Computed values

Zr6ON2 (Pnnm); DFT-r2SCAN; plasma energy ħω_p: 2.22 eV; r.m.s. Fermi speed: 2.07 ×10⁵ m/s; ρλ: 23.2 ×10⁻¹⁶ Ω m²; minimum unscreened plasma frequency: 1.83 eV; maximum plasma energy ħω_p: 2.48 eV; ρ × λ (best axis): 19.1 ×10⁻¹⁶ Ω m²
RbEu2I5 (P21/c); r²SCAN+rVV10; Rb 4p orbital occupancy per atom: 6.0; occupied Rb 4p band center relative to the valence band maximum: -12.42 eV; Eu 5d orbital occupancy per atom: 1.3; Eu 4f orbital occupancy per atom: 7.0; occupied Eu 4f band center relative to the valence band maximum: -0.19 eV; I 5p orbital occupancy per atom: 5.4
Sc2Zr3 (R-3m); DFT-r2SCAN; shortest Zr–Zr distance: 3.16 Å; shortest Sc–Sc distance: 3.22 Å
ordered PbI0.75Br1.25 (P3m1); r²SCAN shifted to the HSE06 gap + SOC; calculated absorption onset relative to the band gap: 0.23 eV; direct-transition absorption onset at α = 10 × 10⁴ cm⁻¹: 3.06 eV; optical absorption coefficient for vertical transitions at a wavelength of 589 nm: 0.00 per μm; theoretical maximum power conversion efficiency of a 0.5 μm thick solar cell from direct absorption: 11.2 %
In2PaTaO8 (Cmmm); r²SCAN shifted to the HSE06 gap; static index of refraction (electronic only): 2.05; electronic dielectric constant: 4.22; refractive index at a wavelength of 589 nm: 2.10; double refraction at long wavelengths: 0.186; birefringence value (Δn) at λ = 589 nm: 0.201; Abbe number Vd: 32
Ti4TaC5 (I4/m); DFT-r2SCAN; mean Bader basin volume V_Bader of Ti: 7.8 Å3; mean Bader basin volume V_Bader of Ta: 10.4 Å3; mean Bader basin volume V_Bader of C: 12.3 Å3
K3NaFeCl6 (C2/m); DFT-HSE06; calculated Eg: 3.88 eV
AgCuF3 (P4/mmm); r²SCAN+U; distance between the nearest copper and fluorine atoms: 1.90 Å; distance between the nearest silver and fluorine atoms: 2.69 Å
Ni5PtZn6 (Cmmm); DFT-r2SCAN; interband part of Im ε(ω) at a photon energy of 3 eV: 8.6; interband part of Im ε(ω) at a photon energy of 5 eV: 7.7
MgV2O2F6 (P1); r²SCAN+U; average QTAIM charge of Mg: 1.80 e; average QTAIM charge of V: 2.30 e; average QTAIM charge of O: -0.92 e; average QTAIM charge of F: -0.76 e
Pd4Cu3Ag (P4/mmm); DFT-r2SCAN; N_4d(EF) of Pd in states/(eV·Pd atom): 0.39; N_3d(EF) of Cu in states/(eV·Cu atom): 0.31; N_4d(EF) of Ag in states/(eV·Ag atom): 0.11
Ba6PdN2 (C2/m); r²SCAN+rVV10; worst-axis ρ0λ: 116 ×10⁻¹⁶ Ω m²; transport spin polarisation: 8 %
YAu3 (Fm-3m); DFT-r2SCAN; interband part of Im ε(ω) at a photon energy of 0.5 eV: 52; interband part of Im ε(ω) at a photon energy of 0.75 eV: 69; interband part of Im ε(ω) at a photon energy of 1 eV: 44; interband part of Im ε(ω) at a photon energy of 1.25 eV: 36; interband part of Im ε(ω) at a photon energy of 1.5 eV: 15; interband part of Im ε(ω) at a photon energy of 2 eV: 5.0
LaMg6Ag2 (P4/mmm); DFT-r2SCAN; interband part of Im ε(ω) at a photon energy of 3 eV: 4.9; interband part of Im ε(ω) at a photon energy of 5 eV: 1.8
K2Hg3Ge2Se8 (Aea2); r²SCAN+rVV10; me*: 0.31 mₑ
Mg2CrIr5B2 (P4/mbm); DFT-r2SCAN; distance between the nearest iridium and boron atoms: 2.16 Å; distance between the nearest chromium and iridium atoms: 2.59 Å; distance between the nearest magnesium and boron atoms: 2.65 Å
CuAsO2 (C2); r²SCAN shifted to the HSE06 gap; static index of refraction (electronic only): 2.09; electronic dielectric constant: 4.38; refractive index at a wavelength of 589 nm: 2.18; double refraction at long wavelengths: 0.212; birefringence value (Δn) at λ = 589 nm: 0.256; Abbe number Vd: 15
AlMoO3 (P21/m); r²SCAN+U; valence-band separation Ev1 − Ev2 within the VBM spin channel: 0.00 eV
In2(CN2)3 (R-3c); DFT-r2SCAN; C11: 89.2 GPa; C12: 47.7 GPa; C13: 61.7 GPa; C33: 343 GPa; C44: 22.0 GPa; C14: 0.5 GPa
GdNpCl6 (C2); r²SCAN+rVV10; maximum sphere-projected spin moment: 6.94 μB
PtV4S8 (P63/mmc); DFT-r2SCAN; average volume per atom: 16.5 Å³ per atom
La5CuGa4 (P4/mmm); DFT-r2SCAN; C11: 74.0 GPa; C12: 33.0 GPa; C13: 55.3 GPa; C33: 62.1 GPa; C44: 31.6 GPa; C66: 41.2 GPa
Ba3LaV3O12 (Cm); DFT-r2SCAN; average volume per atom: 15.5 Å³ per atom
Ba3CaGe2O6 (P-3m1); DFT-r2SCAN; electron DOS effective mass: 2.0 mₑ; CB effective density of states at 300 K: 6.9e+19 per cm³; energy separation between the two lowest conduction bands: 0.00 eV; mh*: 1.1 mₑ; hole DOS effective mass: 1.2 mₑ; 300 K effective density of valence-band states NV: 3.2e+19 per cm³